DFT results

At the rev-vdW-DF2 level, trigonal ScNbS₂Se₂ (P3m1) (remark: doubtful) shows a DOS near EF (about ±0.4 eV) of 0.739 states/eV per atom.